Task: estimate the HISS result for In2GaSb3 [No. 12].
Answer: theoretical electronic band gap 0.00 eV

Q: What does DD-r2SCANH give for ordered Sc0.375In0.375Ga0.25N [No. 6]?
A: The theoretical width of the largest electronic gap close to EF is 2.703 eV and the theoretical highest occupied to lowest unoccupied eigenvalue gap is 2.703 eV.

Task: estimate the PBEsol result for Pt substituting for Al in MnAl [P4/mmm] (1 in 16).
Answer: mean density of states in a window of roughly ±0.4 eV centred on EF 0.617 states/eV per atom, spin polarization near the Fermi level -34.56 %, total spin magnetic moment of the cell 37.51 Bohr magnetons and largest local magnetic moment (spin contribution) 2.407 Bohr magnetons

Task: estimate the HSE06 result for Fe substituting for Sn in CaSnO3 [R-3] (1 in 8).
Answer: theoretical highest occupied to lowest unoccupied eigenvalue gap 0.000 eV, total spin magnetic moment of the cell 4 Bohr magnetons and largest local magnetic moment (spin contribution) 3.759 Bohr magnetons

Task: estimate the HSE06 result for the (001) surface of IrPt8 [I4/mmm] (7.8 Å film).
Answer: theoretical electronic band gap 0.00 eV

Task: estimate the PBEsol+SOC result for the (111) surface of NbW [Fd-3m] (11.1 Å film).
Answer: mean density of states in a window of roughly ±0.2 eV centred on EF 0.899 states/eV per atom

Task: estimate the r²SCAN result for Zn substituting for Ag in Ag2CdSnS4 [Pmn21] (1 in 8).
Answer: theoretical width of the largest electronic gap close to EF 0.600 eV and theoretical highest occupied to lowest unoccupied eigenvalue gap 0.000 eV

Task: estimate the r²SCAN result for V_Ag (q = 0) (4-fold site) in Ag3As2O8 [No. 2] (26-atom cell, from the pure elements).
Answer: formation energy E_f 2.30 eV

Task: estimate the LDA result for a (010) film of TiRu3Al2 (about 13 Å thick ({110} on the underlying cubic axes), with Ga for the outermost Al).
Answer: electron work function 4.92 eV

Task: estimate the HSE06 result for v_Ta (q = 0) (next to 5 Ge, 8 Ta and 2 V) in Ta9VGe6 [No. 38] (32-atom cell, from the pure elements) (remark: doubtful: it includes the strain energy of another functional's geometry).
Answer: formation energy E_f 2.23 eV

Task: estimate the HSE06+D3 result for ZrSe2 [No. 186].
Answer: atomic volume 26.3 A^3/atom

Task: estimate the PBEsol result for the (1 1 0) facet of CsPSSe2 [No. 71] (17.0 Å film).
Answer: ionization potential 4.83 eV